Calculations on a neutral vanadium vacancy (Vac$_{\mathrm{V}}$) in strontium vanadium nickel arsenide SrVNiAs$_{2}$ in #119 (25-atom cell) with PBEsol yield an electronic DOS in a window of about ±0.4 eV centered on the Fermi energy of 0.586 states/eV per atom, a total spin magnetic moment of the cell of 0.000 μB and a maximum local spin moment of 0.000 μB. With AM05, we obtain for tantalum incorporated on the niobium sublattice (Ta$_{\mathrm{Nb}}$) in yttrium niobium nitride YNbN$_{2}$ in #194 (1 in 8) an electronic DOS in a window of about ±0.4 eV centered on the Fermi energy of 0.032 states/eV per atom. With r2SCAN, we obtain for Y6Pd3In22Sn2 in P1 (close pair) an electronic DOS in a window of about ±0.4 eV centered on the Fermi energy of 0.369 states/eV per atom and an E$_{int}$ of the pair (< 0 for attraction) of 0.122 eV. Calculations on a neutral V-on-Te antisite in VPt2Se4Te2 in C2/m (27-atom cell) with optB88-vdW yield an electronic DOS in a window of about ±0.4 eV centered on the Fermi energy of 0.570 states/eV per atom, a spin polarisation near the Fermi level of 57.38 %, a total spin magnetic moment of the cell of 7.165 μB and a maximum local spin moment of 2.276 μB.